First-principles data

When ScTiPd4Al2 (P4/mmm) is calculated with r²SCAN, the mean Bader charge (Sc) is 1.64 e, the mean Bader charge (Ti) is 1.54 e, the mean Bader charge (Pd) is -1.47 e and the mean Bader charge (Al) is 1.35 e.